Simulation summary

[DFT (r2SCAN)] Ru3Ge in Fm-3m, #225, with the lattice vectors of Fe3Ge: magnetic moment per atom = 0.43 μ_B/atom
[EAM (force field)] Ni3Co4Pt3 in P3m1: lowest ω_opt(Γ) (< 0 if imaginary) = 29.53 cm-1